| crystal | symmetry | system | functional | result |
|---|---|---|---|---|
| Ge2Sc2SeTe4(010) slab | Cm | 5.8 Å film | r2SCAN | mean nearest-neighbor separation 2.695 Å; slab thickness between the outermost nuclei 3.666 Å; smallest interatomic separation 2.552 Å |
| Ga2AlN3 | Imm2 | (010) surface, 18.9 Å film | PBEsol | mean nearest-neighbor separation 1.896 Å; slab thickness between the outermost nuclei 17.30 Å; smallest interatomic separation 1.838 Å |
| cubic Na3Bi(110) slab | - | 10.7 Å film | PBEsol | mean nearest-neighbor separation 3.184 Å; slab thickness between the outermost nuclei 8.721 Å; smallest interatomic separation 3.151 Å |
| Cd3S2Se(010) slab | Imm2 | 12.6 Å film | r2SCAN | mean nearest-neighbor separation 2.524 Å; slab thickness between the outermost nuclei 10.89 Å; smallest interatomic separation 2.474 Å |
| vacancy-ordered double perovskite Rb2WCl6(111) slab | - | 17.0 Å film | PBEsol | mean nearest-neighbor separation 2.600 Å; slab thickness between the outermost nuclei 14.15 Å; smallest interatomic separation 2.360 Å |
| ZnSiO3(100) slab | C2/m | 10.0 Å film | PBE | mean nearest-neighbor separation 1.794 Å; slab thickness between the outermost nuclei 8.270 Å; smallest interatomic separation 1.708 Å |
| TaNiAl2(100) slab | I-4m2 | 3.8 Å film | PBE | mean nearest-neighbor separation 2.538 Å; slab thickness between the outermost nuclei 2.821 Å; smallest interatomic separation 2.503 Å |
| C40 NbSi2 | P6222 | (0001) surface, 10.9 Å film | PBEsol | mean nearest-neighbor separation 2.574 Å; slab thickness between the outermost nuclei 8.837 Å; smallest interatomic separation 2.545 Å |
| Al2GaPAs2(100) slab | Imm2 | 5.9 Å film | PBEsol | mean nearest-neighbor separation 2.399 Å; slab thickness between the outermost nuclei 4.475 Å; smallest interatomic separation 2.346 Å |
| WVSe3S | - | 2D slab | PBEsol | mean nearest-neighbor separation 2.414 Å; vertical height h between the lowest and highest atoms 3.310 Å; lattice parameter a 3.243 Å; length of lattice vector b 5.626 Å; average distance between S and its 3 nearest neighbours 2.336 Å; average distance between Se and its 3 nearest neighbours 2.503 Å |
| InBi(001) slab | P4/nmm | 4.9 Å film | PBEsol | mean nearest-neighbor separation 3.064 Å; slab thickness between the outermost nuclei 3.694 Å; smallest interatomic separation 3.064 Å |
| ordered WS0.5Se1.5 | Pmc2_1 | 2D slab, 1 layer | r²SCAN+D3(BJ) | mean nearest-neighbor separation 2.468 Å; vertical height h between the lowest and highest atoms 3.384 Å; lattice parameter a 3.269 Å; length of lattice vector b 5.658 Å |
| ordered Zr0.5Ti0.5O2(100) slab | C2/m | 5.2 Å film | PBE | mean nearest-neighbor separation 1.921 Å; slab thickness between the outermost nuclei 3.593 Å; smallest interatomic separation 1.817 Å |
| argutite (GeO2) | - | (110)-oriented surface, 12.5 Å film | PBEsol | mean nearest-neighbor separation 1.848 Å; slab thickness between the outermost nuclei 12.00 Å; smallest interatomic separation 1.800 Å |
| Cd2Hg2ZnTe5 | R3m | (11-20) surface, 6.9 Å film | PBE | mean nearest-neighbor separation 2.770 Å; slab thickness between the outermost nuclei 5.125 Å; smallest interatomic separation 2.625 Å |
| In2GaAsSb2(010) slab | Imm2 | 6.7 Å film | PBE | mean nearest-neighbor separation 2.702 Å; slab thickness between the outermost nuclei 4.910 Å; smallest interatomic separation 2.674 Å |
| NaAgO(110) slab | F-43m | 7.9 Å film | PBEsol | mean nearest-neighbor separation 2.198 Å; slab thickness between the outermost nuclei 6.637 Å; smallest interatomic separation 2.095 Å |
| Ni3In2Bi2(001) slab | C2/m | 5.1 Å film | r2SCAN | mean nearest-neighbor separation 2.547 Å; slab thickness between the outermost nuclei 3.179 Å; smallest interatomic separation 2.462 Å |
| In2NP(11-20) slab | P3m1 | 3.9 Å film | PBE | mean nearest-neighbor separation 2.177 Å; slab thickness between the outermost nuclei 3.027 Å; smallest interatomic separation 2.068 Å |
| Zn2AsI(11-20) slab | P3m1 | 8.3 Å film | PBEsol | mean nearest-neighbor separation 2.442 Å; slab thickness between the outermost nuclei 7.005 Å; smallest interatomic separation 2.326 Å |
| PtF4(100) slab | Fdd2 | 13.9 Å film | PBEsol | mean nearest-neighbor separation 1.904 Å; slab thickness between the outermost nuclei 14.67 Å; smallest interatomic separation 1.855 Å |
| NbReSi(10-10) slab | P-62m | 5.9 Å film | PBE | mean nearest-neighbor separation 2.532 Å; slab thickness between the outermost nuclei 4.351 Å; smallest interatomic separation 2.373 Å |
| TaWMo(010) slab | Amm2 | 6.8 Å film | r2SCAN | mean nearest-neighbor separation 2.725 Å; slab thickness between the outermost nuclei 4.478 Å; smallest interatomic separation 2.689 Å |
| MnPtSeS3 | - | 2D slab | PBE | mean nearest-neighbor separation 2.384 Å; vertical height h between the lowest and highest atoms 2.732 Å; lattice parameter a 3.508 Å; length of lattice vector b 6.066 Å; average distance between S and its 3 nearest neighbours 2.381 Å; average distance between Se and its 3 nearest neighbours 2.499 Å |